Calculated properties

Within r2SCAN+rVV10, NbWS2Se2 in Cm is found to have a lattice constant a of 5.748 Å, a unit-cell parameter b of 3.319 Å, a length of lattice vector c of 12.74 Å, a calculated density of 6.896 g/cm3, an average distance from each atom to its closest neighbor of 2.481 Å and an average distance between Se and its 3 nearest neighbours of 2.563 Å. Within DFT (r2SCAN), Ca2SrAs2 in P-3m1 is found to have a lattice constant a of 4.811 Å, a length of lattice vector c of 7.635 Å, a calculated density of 3.447 g/cm3 and an average distance from each atom to its closest neighbor of 2.990 Å. Within DFT (r2SCAN), Cd5SSe3Te in R3m is found to have a lattice constant a of 4.359 Å, a length of lattice vector c of 53.46 Å, a calculated density of 5.430 g/cm3, an average distance from each atom to its closest neighbor of 2.641 Å, a minimum distance from S to its nearest neighbors of 2.537 Å and a first-shell S bond distance (max.) of 2.613 Å. indium(III) sulfide in Imm2 (+1% strain applied along the [100] axis) was studied in DFT (r2SCAN), where its lattice constant a equals 4.006 Å, its unit-cell parameter b equals 12.09 Å, its length of lattice vector c equals 5.540 Å, its calculated density equals 4.033 g/cm3, its average distance from each atom to its closest neighbor equals 2.442 Å and its minimum distance from S to its nearest neighbors equals 2.395 Å. In experiments on unstrained In2S3 (β, I41/amd), the density is 4.613 g/cm³ (single crystal).